Calculated properties

We ran r2SCAN+rVV10 on Ba/W co-doped tetragonal ZrO₂ (P42/nmc) with 6.25% Ba and 6.25% W on the cation sites (zero external stress, random alloy modelled by one Zr₂₈Ba₂W₂O₆₄ SQS) (remark: this method missed its lab check; the tetragonal cell is distorted, and is tetragonal only on average) and found that its mean static permittivity (at fixed strain) is 40.5, its lowest principal static permittivity (at fixed strain) is 24.0, its middle principal static permittivity (at fixed strain) is 44.2 and its highest principal static permittivity (at fixed strain) is 53.3. We ran TASK on r2SCAN geometries on heavily tin-doped GaN (P63mc, 2.78% of the gallium replaced, 1.2×10²¹ dopant atoms/cm³) (periodically repeated neutral dopants, lattice constants fixed at the undoped r2SCAN values, no SOC) (remark: not checked against measurements) and found that its Fermi level above the conduction band edge is 1.207 eV. We ran LAK on C on O's site in a stack of amorphous HfO₂ between Ti₃AlC(001) electrodes (interface 1, first electrode layer from the oxide, 1 aluminum and 2 hafnium neighbours, N = 7.2×10¹³ cm⁻²) (remark: one site in one model; the defect moves or rebonds away from this site) and found that its Bader charge of the C atom is -2.70 e. When an O atom (bonded to 1 In and 2 Ga; 3.04 Å from the defect) at interstitial H (charge -1; as a hydroxyl; nearest metals Zn at 2.5 Å, Ga at 2.8 Å, In at 2.9 Å, Zn at 3.0 Å and Ga at 3.1 Å) in amorphous InGaZnO4 (cooled at 270 K/ps) is calculated with r²SCAN (remark: not checked against measurements; a learned potential made the glass; metals trap two of the electrons, and in HSE06 such forms are almost never as stable as charge +1; includes a lasting rearrangement of the glass; without the cell's charged background, about 0.2 eV higher per unit of positive charge; with the core hole its sign may differ), the initial-state O 1s binding-energy shift (relative to its element's mean in the defect-free film) is 0.00 eV and the initial-state O 1s binding-energy shift (relative to the same atom without the defect) is -0.04 eV. When the gas-phase addition VOCl3 + SiH4 → VH(SiH3O)Cl3 is calculated with transition-state theory with Eckart tunneling on ωB97M-V//ωB97X-D3(BJ) (remark: not checked against measurements; may be far slower at low pressure), the log10 of the reaction probability per collision (100 °C, high-pressure limit) is -19.1, the log10 of the reaction probability per collision (200 °C, high-pressure limit) is -15.9, the log10 of the reaction probability per collision (300 °C, high-pressure limit) is -13.8 and the log10 of the reaction probability per collision (400 °C, high-pressure limit) is -12.3. We ran ωB97M(2)//PBE0-D3(BJ) on the gas-phase reaction Cu(hfac)(vtms) + HF → CuF(vtms) + Hhfac (hfac: hexafluoroacetylacetonato, vtms: vinyltrimethylsilane) (remark: not checked against measurements) and found that its reaction enthalpy at 298 K is 94.0 kJ/mol. We ran HSE06 on r2SCAN geometries on an O atom (bonded to 3 Ga at 1.85 to 1.96 Å) in indium gallium oxide (amorphous, 1 In per 5 Ga) (defect-free, melt-quenched sample 2) (remark: such values missed their lab check; a learned potential made the glass) and found that its quadrupole coupling C_Q of ¹⁷O is 4.09 MHz. When the reaction O-H* + HfCl4 → O-HfCl3* + HCl at a full inhibitor layer of trimethoxy(propyl)silane (bound by Si(nPr)(OMe)3 + H* → SiC5H13O2* + CH4O; 2.5 per nm²), less one molecule per cell, on amorphous HfO₂ with 6.7×10¹⁴ OH/cm² (1.19 nm² surface unit cell) is calculated with r2SCAN+rVV10 (remark: one patch of a glass that a learned potential made), the Bader charge of the reacting H atom at the transition state is 0.56 e, the Bader charge of the reacting Hf atom at the transition state is 2.55 e and the Bader charge of the reacting Cl atom at the transition state is -0.68 e.